Calculated properties

Q: What does r2SCAN + T-matrix and Boltzmann transport give for the point defect Znᵢ in 4H-silicon carbide (space group P6₃mc) (4H host, orientation-averaged, 1×10²⁰ defects per cm³ in charge state +2, scattering by free electrons and holes omitted) (remark: this method missed its lab check on dopants that give free carriers; the defect's scattering is probably a little low)?
A: The lattice thermal conductivity at 300 K (with only the defect's force-constant change, as if it had no mass) is 274 W/(m K).